Calculated properties

When B substituting for Si near the interface between Si4O5N2 and Si(001) (1.1 Å into the Si from interface 1) is calculated with HSE06 hybrid DFT (remark: one site in one model; shallow levels aren't counted), the stable charge state q for EF = EV (Si) is 1 e and the equilibrium defect charge for the Fermi level at EC of Si is -1 e.
When interstitial hydrogen near the interface between Si3N4 and Si(111) (0.8 Å into the amorphous Si3N4 from interface 2, bonded to 1 N at charge +1, bonded to 1 Si at charge -1) is calculated with r2SCAN meta-GGA (remark: one site in one model; shallow levels aren't counted; the H stays a proton, with its electrons on the stack's own atoms), the stable charge state q for EF = EV (Si) is 1 e and the equilibrium defect charge for the Fermi level at EC of Si is -1 e.
We ran TASK on Cu on Si's site with added H near the interface of SiO2 on Si(001) (3.6 Å into the Si from interface 1) (remark: one site in one model; shallow levels aren't counted) and found that its stable charge state q for EF = EV (Si) is 0.00 e and its equilibrium defect charge for the Fermi level at EC of Si is -1 e.
When an O vacancy near the interface of HfO2/SiO2 on Si(001) (1.8 Å into the amorphous HfO2 from interface 3, the second interface of SiO2 with HfO2, at a site bonded to 3 Hf) is calculated with TASK (remark: one site in one model; shallow levels aren't counted; a lower structure may be missing), the stable charge state q for EF = EV (Si) is 2 e and the equilibrium defect charge for the Fermi level at EC of Si is 1 e.
We ran TASK on B substituting for Si near the interface between HfO2 and Si(001) (0.0 Å into the amorphous HfO2 from interface 1, the upper (001) face of Si against HfO2) (remark: one site in one model; shallow levels aren't counted; includes a wider rearrangement of the stack) and found that its stable charge state q for EF = EV (Si) is 1 e and its equilibrium defect charge for the Fermi level at EC of Si is -1 e.
We ran HISS on V_Si near the interface of Hf0.5Zr0.5O2 over SiO2 on Si(001) (1.7 Å into the Si from interface 1, the upper (001) face of Si against SiO2, at a site bonded to 4 Si) (remark: one site in one model; shallow levels aren't counted; a nearby site is lower; a lower state of another sort isn't counted; the defect moves or rebonds away from this site; includes a wider rearrangement of the stack) and found that its stable charge state q for EF = EV (Si) is 2 e and its equilibrium defect charge for the Fermi level at EC of Si is 0.00 e.
When H_i near the interfaces of the ZrO2/SiO2/Si(001) stack (1.0 Å into the amorphous ZrO2 from interface 3, the second interface of SiO2 with ZrO2, bonded to 1 O at charge +1, bonded to 2 Zr at charge -1) is calculated with HISS (remark: one site in one model; shallow levels aren't counted; its depth differs with its charge), the stable charge state q for EF = EV (Si) is 1 e and the equilibrium defect charge for the Fermi level at EC of Si is -1 e.
We ran r2SCAN meta-GGA on a Si vacancy near the interface of Al2O3 on Si(001) (4.6 Å into the Si from interface 2, the lower (001) face of Si against Al2O3, at a site bonded to 4 Si) (remark: one site in one model; shallow levels aren't counted; a nearby site is lower; a lower state of another sort isn't counted) and found that its stable charge state q for EF = EV (Si) is 0.00 e and its equilibrium defect charge for the Fermi level at EC of Si is -2 e.